Calculated properties

Within vdW-DF-C09, HgZn2O3 (R3) (+1.2% biaxial strain in the (0001) plane) is found to have a volume of 13.6 Å³ per atom.